triclinic CsH2S3 (space group P1) by DFT-HSE06 → computed band gap 3.20 eV
orthorhombic Hg5Ga16Ge3As24 (space group Pmm2) by DFT-r2SCAN → computed band gap 0.00 eV
triclinic CdZnBe3S5 (space group P1) by DFT-HSE06 → computed band gap 4.41 eV
tetragonal Li2Rh2ZnAl2Si (space group P-4m2) by DFT-HSE06 → computed band gap 0.00 eV